Calculated properties

Formula	Symmetry	Functional	Result	experiment
calcium yttrium manganese silicide (CaYMn2Si2)	P4mm, No. 99	DFT-r2SCAN	density 4.10 g/cm³; energy above competing phases 41 meV/atom; cohesive energy 4.22 eV/atom; states at Fermi level 0.76 per eV per atom	-
copper nickel oxide (CuNi3O4)	P4/nmm, No. 129	DFT-r2SCAN	density 6.88 g/cm³; energy above competing phases 51 meV/atom; cohesive energy 4.67 eV/atom	-
copper nickel oxide (Cu2Ni5O8)	Immm, No. 71	DFT-r2SCAN	density 6.39 g/cm³; energy above competing phases 36 meV/atom; cohesive energy 4.59 eV/atom; states at Fermi level 0.12 per eV per atom	-
YZnPO	P6_3mc, No. 186	DFT-r2SCAN	density 5.06 g/cm³; energy above competing phases 14 meV/atom; cohesive energy 5.02 eV/atom	-
zinc actinium hafnium oxide (ZnAc2HfO6)	I4/m, No. 87	DFT-r2SCAN	density 9.60 g/cm³; cohesive energy 6.51 eV/atom	-
lithium fluoride (LiF)	P6_3/mmc, No. 194	DFT-r2SCAN	density 2.31 g/cm³; energy above competing phases 25 meV/atom; cohesive energy 4.37 eV/atom	LiF (Fm-3m): cohesive energy = 854.33 kJ/mol (298 K); LiF (cubic, Fm-3m): density = 2.64 g/cm³ (298 K)
Ag6Mo2O7IF3	P3m1, No. 156	DFT-r2SCAN	density 6.29 g/cm³; energy above competing phases -6 meV/atom; cohesive energy 4.10 eV/atom	-
Ca2NBr	R-3m, No. 166	DFT-r2SCAN	density 3.56 g/cm³; energy above competing phases -126 meV/atom; cohesive energy 4.22 eV/atom	-